Computed values

With PET-OMAD-S (machine-learned potential), we obtain for A15 Ta3Sb a vL (polycrystal) of 4.484 km/s, a transverse elastic wave velocity in the polycrystal of 2.429 km/s and a Debye temperature from elastic constants of 308.0 K. Calculations on AuIn2 (Fm-3m) (at 4 GPa) with PET-OMAD-S (machine-learned potential) yield a vL (polycrystal) of 3.306 km/s, a transverse elastic wave velocity in the polycrystal of 1.356 km/s and a Debye temperature from elastic constants of 162.8 K. In experiments on AuIn2 (CaF2 type, Fm-3m) at ambient pressure, the Debye temperature is 187 K (calorimetric, extrapolated to 0 K). With DFT (PBEsol), we obtain for RuOs3Al4 (Im-3m, No. 229) a vL (polycrystal) of 5.832 km/s, a transverse elastic wave velocity in the polycrystal of 3.195 km/s and a Debye temperature from elastic constants of 446.8 K. Calculations on ordered Al0.5In0.5Sb (P-4m2, No. 115) with DFT (PBEsol) yield a vL (polycrystal) of 4.022 km/s, a transverse elastic wave velocity in the polycrystal of 2.214 km/s and a Debye temperature from elastic constants of 231.8 K. With DFT (PBEsol), we obtain for Ba3Al3SiGe2H3 (R3, No. 146) a vL (polycrystal) of 4.842 km/s, a transverse elastic wave velocity in the polycrystal of 2.998 km/s and a Debye temperature from elastic constants of 359.4 K. Calculations on TiSi2C3 (I-4m2, No. 119) (+2% (001) biaxial strain) with DFT (PBEsol) yield a vL (polycrystal) of 9.407 km/s, a transverse elastic wave velocity in the polycrystal of 5.088 km/s and a Debye temperature from elastic constants of 750.4 K. Calculations on Na3Y2LuS6 (C2/m, No. 12) with DFT (PBEsol) yield a vL (polycrystal) of 4.889 km/s, a transverse elastic wave velocity in the polycrystal of 2.895 km/s and a Debye temperature from elastic constants of 341.9 K. With DFT-LDA, we obtain for Al3P2As (Imm2) a vL (polycrystal) of 7.101 km/s, a transverse elastic wave velocity in the polycrystal of 4.026 km/s and a Debye temperature from elastic constants of 485.0 K.